Formula & Space group & System & Theory & Remark & Result \\
\hline
PdPt$_{3}$Si$_{4}$ & Pmc2$_{1}$, orthorhombic & Ga-on-Pt substitution ($\mathrm{Ga_{Pt}}$) (site 1 of 3), dopant: Ga, 8.33% & GGA-PBEsol & - & density of states within about 0.4 eV of the Fermi level 0.294 states/eV per atom \\
HfZrCN & R3m & - & LDA & - & density of states within about 0.4 eV of the Fermi level 0.240 states/eV per atom \\
ZrTi2VC4 & Pmmm & Nb substituting for V, 1 in 4 & GGA-PBE & - & density of states within about 0.4 eV of the Fermi level 0.313 states/eV per atom \\
ZrN & P6$_{3}$/mmc, hexagonal & neutral N vacancy ($\mathrm{V_{N}}$), 36-atom simulation cell & GGA-PBE & - & density of states within about 0.4 eV of the Fermi level 0.302 states/eV per atom \\
CdLi & P$\bar{6}$m2, hexagonal & Ga-on-Cd substitution ($\mathrm{Ga_{Cd}}$), substituted fraction x = 1/18 & GGA-PBE & - & density of states within about 0.4 eV of the Fermi level 0.386 states/eV per atom \\
VMoW$_{2}$S$_{8}$ & P3m1, trigonal & - & LDA & - & density of states within about 0.4 eV of the Fermi level 0.206 states/eV per atom; spin polarisation near the Fermi level -4.21 %; largest spin moment on one atom 0.165 μB \\
HfNbCN & R3m & B substituting for C, 1 in 7 & r2SCAN+SOC & - & density of states within about 0.4 eV of the Fermi level 0.308 states/eV per atom \\
rock-salt InN & Fm-3m & neutral N vacancy, 32-atom cell & WC & - & density of states within about 0.4 eV of the Fermi level 0.085 states/eV per atom \\
Ti$_{3}$N$_{2}$ & R$\bar{3}$c, rhombohedral & C-on-N substitution ($\mathrm{C_{N}}$), dopant: C, 12.5% & r²SCAN & - & density of states within about 0.4 eV of the Fermi level 0.530 states/eV per atom \\
α-MoSi$_{2}$ & I4/mmm, tetragonal & neutral interstitial H ($\mathrm{H_{i}}$), 27-atom simulation cell & GGA-PBEsol & - & density of states within about 0.4 eV of the Fermi level 0.148 states/eV per atom \\
AlGaNP & Pmm2, orthorhombic & - & GGA-PBEsol & doubtful & density of states within about 0.4 eV of the Fermi level 0.059 states/eV per atom \\
Ge$_{5}$Sn$_{7}$ & Cm, monoclinic & As-on-Sn substitution ($\mathrm{As_{Sn}}$) (site 2 of 7), dopant: As, 7.14% & r²SCAN & - & density of states within about 0.4 eV of the Fermi level 0.185 states/eV per atom \\